B19 WIr (space group Pmma) / PBEsol / heat of formation -0.31 eV/atom
barium diselenite (space group C2/c) / rVV10 / heat of formation -1.56 eV/atom
Au₅MgSr (space group I4̄m2) / r²SCAN / heat of formation -0.58 eV/atom
TiZr₃Te₈ (space group R3̄m) / r²SCAN+SOC (remark: doubtful: it includes the strain energy of another functional's geometry) / heat of formation -0.98 eV/atom
PtLa₃Te₂ (space group I4/mmm) / r²SCAN / heat of formation -1.60 eV/atom
SrB₂PtO₆ (space group R3̄) / r²SCAN / heat of formation -2.22 eV/atom
CsAg2BrCl2 (space group Cmcm) / r²SCAN / heat of formation -1.13 eV/atom
Ga₅CoRh₄ (space group P4/mmm) / HSE06 (remark: doubtful: it includes the strain energy of another functional's geometry) / heat of formation -0.80 eV/atom
Cu₄AlTa (space group F4̄3m) / r²SCAN / heat of formation 0.05 eV/atom
GaIn₂BNP₃ (space group P1) / PBEsol / heat of formation -0.17 eV/atom
Au₉Mg₂ (space group C2/m) / MS1 (remark: doubtful: it includes the strain energy of another functional's geometry) / heat of formation -0.35 eV/atom
Ni₂YbGe₂ (space group I4/mmm) / PBEsol / heat of formation -0.65 eV/atom
NiPt3Si8 (space group Pm-3m) / PBEsol / heat of formation -0.48 eV/atom
CoIrCaSi₂ (space group I4̄m2) / PBEsol / heat of formation -0.81 eV/atom
Cd6TeSe5 (space group P1) / LDA (remark: doubtful: it includes the strain energy of another functional's geometry) / heat of formation -0.41 eV/atom
Sn₃S₄Se₂ (space group P3m1) / r²SCAN+D3(BJ) / heat of formation -0.54 eV/atom
In3GaAlAsSb4 (space group Pm) / PBEsol / heat of formation -0.10 eV/atom
InSc₂N₃ (space group P4/nmm) / vdW-DF2 (remark: doubtful: it includes the strain energy of another functional's geometry) / heat of formation -1.32 eV/atom
Al₆Rh₆Si₂Ge (space group R3̄) / MS0 (remark: doubtful: it includes the strain energy of another functional's geometry) / heat of formation -0.80 eV/atom
Ge₄Te₃SSe₄ (space group P1) / rev-vdW-DF2 / heat of formation -0.13 eV/atom
CoCu2Al4 (space group Cm) / MACE-MPA-0 (machine-learned potential) / heat of formation -0.23 eV/atom
IrRuMnGe (space group F4̄3m) / HSE06 (remark: doubtful: it includes the strain energy of another functional's geometry) / heat of formation -0.46 eV/atom
Fe3Pt2 (space group I4/mmm) / PBEsol (remark: doubtful: it relaxed to a cell whose proportions differ from the given one's by over 8%) / heat of formation -0.12 eV/atom
LaCeIr2Ga6 (space group Amm2) / HSE06 (remark: doubtful: it includes the strain energy of another functional's geometry) / heat of formation -0.73 eV/atom
Ag2ZnSiS4 (space group Pmn21) / PET-OMat-S+D3(BJ) (machine-learned potential) / heat of formation -0.55 eV/atom
Ga₃NiSr (space group I4mm) / HSE06 / heat of formation -0.44 eV/atom
Ni₅PtCo (space group R3m) / OFR2 (remark: doubtful: it includes the strain energy of another functional's geometry) / heat of formation 0.05 eV/atom
Cu₂Pd₆Ge (space group C2/m) / PET-OMat-S (machine-learned potential) / heat of formation -0.23 eV/atom
Na₂H₄InO₄Cl (space group P4/nmm) / r²SCAN / heat of formation -1.47 eV/atom
Ti2Ge (space group I4/mcm) / rMS-RPBEl (remark: doubtful: it includes the strain energy of another functional's geometry) / heat of formation -0.62 eV/atom
CuPt₂ (space group R3̄m) / PET-OMAD-S (machine-learned potential) / heat of formation -0.10 eV/atom
CoFe₂Mn₃ (space group Cmm2) / HSE06 (remark: doubtful: it includes the strain energy of another functional's geometry) / heat of formation 0.68 eV/atom